We ran PBEsol on a nitrogen substitutional on oxygen in ZrO<sub>2</sub> (zirconium oxide) (P4<sub>2</sub>/nmc) (1 out of 16) and found that its energy of substitution is 5.54 eV.
We ran HSE06@PBE on a (11-20) slab of CdGeO<sub>3</sub> (R-3c) (5.3 Å slab) and found that its E<sub>vac</sub> − E<sub>CBM</sub> is 4.69 eV.
We ran r2SCAN on a (111) slab of fcc Au (4.7 Å slab) (remark: doubtful: it includes the strain energy of another functional's geometry) and found that its surface formation energy is 0.80 J/m². Experiment gives Au (Fm-3m) a mean surface energy of 1.41 J/m² (at melting point, in vacuum, zero creep).
We ran PBE on NaIn2 (P6/mmm) and found that its a-axis length is 5.181 Å and its unit cell dimension c is 3.513 Å.